DFT results

3C-carborundum (F-43m, no. 216), Ag(Si) center, global-minimum configuration found for each charge state; HSE (remark: not checked against measurements); lowest principal value of the elastic dipole (positive if it expands the crystal) (charge +1, Fermi level at the valence band top): 6.6 eV; middle principal value of the elastic dipole (positive if it expands the crystal) (charge +1, Fermi level at the valence band top): 14.1 eV; highest principal value of the elastic dipole (positive if it expands the crystal) (charge +1, Fermi level at the valence band top): 14.1 eV
zinc-blende GaAs (F-43m), As on Ga's site next to a vacancy of Ga, charge -2, spin 1/2, about Cs symmetry; HSE; net spin on all the As atoms: 0.83 electrons; net spin on all the Ga atoms: 0.17 electrons
lutetium-doped Hf0.5Zr0.5O2 in the polar Pca2_1 phase, Lu on 6.25% of cation sites with compensating V_O on 1.56% of O sites, Hf15Zr15Lu2O63 SQS (one configuration), (001) film strained biaxially by -2%, collective polarization reversal, anions crossing the cation planes, Pbcm-mediated; DFT-LDA (remark: not checked against measurements); switching barrier: 133.8 meV per formula unit; energy of the reversed state relative to the start, with the dopants left in place: 2.2 meV per formula unit; spontaneous polarization (half the charge switched along c): 66.7 μC/cm²
hafnium zirconate (Pc, no. 7), La(Zr)–W(Hf) center, polar orthorhombic phase, Hf and Zr in alternate (001) planes, charge 0, spin 1/2, about C1 symmetry, nucleus: Zr with 7 O at 2.03 to 2.26 Å, 3.48 Å from the atom with the most spin; r²SCAN on HSE06 geometries; net spin on the atom (in its Voronoi cell): 0.004 electrons
B out-diffusion at Al-terminated Al3Ti(110), 1.4 × 10¹⁴ B atoms/cm², migration from the most favorable site 2.15–5 Å deep to the most favorable one no deeper than 2.15 Å; rev-vdW-DF2 + harmonic transition-state theory (remark: not checked against measurements); log10 of the rate constant in s⁻¹ (200 °C): 1.4; log10 of the rate constant in s⁻¹ (300 °C): 3.4; log10 of the rate constant in s⁻¹ (400 °C): 4.8
aqueous-phase scission of the titanium–oxygen bond in Ti(OH)F2-OTi(OH)3 (a molecular model for TiO2) by HCl, 3 additional explicit water molecules, 1 M pre-associated etchant, alternative to the lowest pathway found, incoming group binds to the metal first; ωB97M-V/C-PCM//B3LYP-D4 (remark: this method missed its lab check; the metal has fewer neighbors than in many solids, so may react far more easily than its film; the metal may hold too few waters; ωB97M-V's barriers on metals are below measured ones; forms with a further bridge, which can be much lower, were left out); Gibbs energy barrier at 25 °C (largest rise from the reactants or any minimum reached first): 59.5 kJ/mol
bare W(110), Al atom (bonded to 4 W of the surface) of the adsorbed product of the step AlMe* → Al* + Me* (earlier: AlMe3 monomer dissociates at its bond to Me, then the fragment gives Me to the face), coverage 0.88 per nm²; RPBE ΔSCF on r²SCAN+rVV10 geometries (remark: not checked against measurements; the product may have lower forms); core-level Al 2p3/2 binding-energy shift (relative to Al bonded to 3 C in gaseous AlMe3, after adding the adsorbate-free surface's work function): -2.90 eV
N2O adsorbed on bare AlN(10-10), coverage 1.08 per nm², intact; r²SCAN+rVV10; deformation energy of the surface: 0.77 eV; deformation energy of the adsorbate: 3.59 eV; interaction energy of the deformed adsorbate and surface: -6.13 eV; nonlocal dispersion term of the adsorption energy: -0.19 eV; zero-point energy change on adsorption: 0.04 eV; highest harmonic wavenumber of the adsorbate: 1426 cm-1
hydroxylated monoclinic HfO2(-111) with 2.3 terminal and 2.3 bridging OH/nm², reaction O-H* + O-Sn(NMe2)3* → (O)2Sn(NMe2)2* + HNMe2 (later ligand exchange; following O-H* + Sn(NMe2)4 → O-Sn(NMe2)3* + HNMe2; the grafted Sn is bonded to two O of the surface), in-plane supercell area 1.31 nm²; rev-vdW-DF2//r²SCAN+rVV10 (remark: r2SCAN+rVV10 missed its lab check on barriers); activation barrier: 1.01 eV; reverse barrier (from the adsorbed products): 0.39 eV
rhombohedral perovskite lanthanum aluminium oxide, F(O)–Mg(Al) center, charge 0, atom: F with 1 Al at 1.94 Å, 1 Mg at 2.02 Å and 4 La at 2.59 to 2.91 Å, part of the defect; r²SCAN ΔSCF (remark: such values missed their lab check, which had only other elements); core-level F 1s binding-energy shift (relative to F on O's site at charge +1): -0.17 eV; initial-state part of the F 1s shift (relative to F on O's site at charge +1): -0.29 eV; final-state (screening) part of the F 1s shift (relative to F on O's site at charge +1): 0.12 eV
a-In–Ga–Zn–O with cation ratio In:Ga:Zn = 1:4:1, O atom (bonded to 1 In and 2 Ga at 1.85 to 2.18 Å), melt-quench model no. 3, without defects; LAK on r²SCAN geometries (remark: such values missed their lab check; a learned potential made the glass); quadrupole coupling C_Q of ¹⁷O: 5.97 MHz
second transition state in the aqueous cleavage of the B-N bond of B(NH2)(OH)-NHB(NH2)2 (a cluster model of boron nitride) by HF, 3 further explicit waters, etchant at 1 mol/L, associative path; at this point: H transfer; B3LYP-D4/C-PCM; B-N distance (bond to the leaving group): 1.555 Å; magnitude of the imaginary frequency: 904 cm-1